Computed values

Q: What does DFT (r2SCAN) give for a monoclinic Cu$_{5}$S$_{2}$Cl$_{3}$(40-1) slab (Cm, monoclinic)?
A: The surface energy σ is 0.1 J/m2.

Task: estimate the DFT (r2SCAN) result for a tetragonal Hf$_{4}$Zr$_{2}$Mo$_{2}$ON(001) slab (I4/mmm, tetragonal).
Answer: surface energy σ 1.6 J/m2

Task: estimate the DFT (r2SCAN) result for a tetragonal TlPO$_{3}$(100) slab (P-42$_{1}$c, tetragonal).
Answer: surface energy σ 0.2 J/m2

Task: estimate the r²SCAN+rVV10 result for an orthorhombic In$_{4}$AsP$_{3}$(010) slab (Pmn2$_{1}$, orthorhombic).
Answer: surface energy σ 0.7 J/m2

Q: What does r²SCAN+rVV10 give for an orthorhombic Cs$_{2}$CdSn(311) slab (Cmcm, orthorhombic) (remark: perhaps lowered by a distortion)?
A: The surface energy σ is 0.4 J/m2.

Q: What does DFT (r2SCAN) give for a monoclinic Nb$_{2}$Cr$_{2}$C$_{3}$(101) slab (C2/m, monoclinic)?
A: The surface energy σ is 2.0 J/m2.

Task: estimate the DFT (r2SCAN) result for a hexagonal ScBeB(0001) slab (P6$_{3}$/mmc, hexagonal).
Answer: surface energy σ 2.2 J/m2

Q: What does r²SCAN+rVV10 give for a tetragonal Mo$_{2}$Tc(210) slab (P4$_{2}$/mmc, tetragonal)?
A: The surface energy σ is 3.4 J/m2.